| crystal | symmetry | system | method | remark | equilibrium activation energy of diffusion by Pd vacancies, from its most stable site (Pd-rich) [eV] | equilibrium activation energy of diffusion by Pd vacancies, from its most stable site (Si-rich) [eV] |
|---|---|---|---|---|---|---|
| Pd₂Si (palladium silicide) | P6̄2m, no. 189 | In impurity, Δμ_i ≤ 0 and vacancy E_f ≥ 0 as the only bounds on the rich limits, no limits from other compounds | optB86b-vdW on r2SCAN geometries | the same calculation in r2SCAN missed its lab check; this route is in doubt | 5.35 | 1.67 |